DFT results

## aqueous Ge(SiH3)3-OH + HCl reaction (Ge–O cleavage, SiGe cluster model), 3 extra explicit H2O, [preassociated etchant] = 1 M, associative mechanism
ωB97M-V/C-PCM//B3LYP-D4 results
remark: this method missed its lab check
Gibbs energy barrier at 25 °C (largest rise from the reactants or any minimum reached first): 15.5 kJ/mol
log10 of the Eyring rate per bond in s⁻¹ (25 °C, 1 mol/L of preassociated etchant): 10.1

## aqueous scission of the Si-Si bond in SiHF-Si by water, assisted by NH3, on the edge of a 10-atom silicon cage terminated with H, a cluster model of Si (100), associative attack at 1 molar etchant, with 3 more water molecules included explicitly
ωB97M-V/C-PCM//B3LYP-D4 results
remark: this method missed its lab check
Gibbs energy barrier at 25 °C (largest rise from the reactants or any minimum reached first): 33.5 kJ/mol
log10 of the Eyring rate per bond in s⁻¹ (25 °C, 1 mol/L of etchant): 6.9